Task: estimate the mBJ result for InAl₃P₂As₂ (#25) ((010) plane strained biaxially by +3%, remaining dimensions unchanged).
Answer: hole effective mass (harmonic mean over directions) 0.314 m0

Q: What does DFT-PBEsol give for InAlN₂ (#156) (constrained to the GaAlN₂ lattice)?
A: The hole effective mass (harmonic mean over directions) is 0.627 m0.

Task: estimate the DFT (r2SCAN) result for BaSrZrSnO6 (F-43m) (remark: doubtful).
Answer: hole effective mass (harmonic mean over directions) 1.228 m0

Q: What does PBE+D3(BJ) give for Be₄I₅Br₃ (#1)?
A: The hole effective mass (harmonic mean over directions) is 2.717 m0.